Computed values

Cl/Si(100)-(2×1) with Cl-Si-Si-Cl dimers, etch step (*Si)2(*SiCl)SiCl + HF(g) → (*Si)2SiClF + *SiHCl (HF breaking the Si-Si dimer bond), 1.18 nm² cell | r²SCAN+rVV10 | change in the cell's outward dipole (at the transition state, from the surface before the step): 0.04 e Å | Hirshfeld charge of the reacting F atom (at the transition state): -0.07 e | Hirshfeld charge of the reacting H atom (at the transition state): 0.08 e | change in the cell's outward dipole (with the products adsorbed, from the surface before the step): -0.03 e Å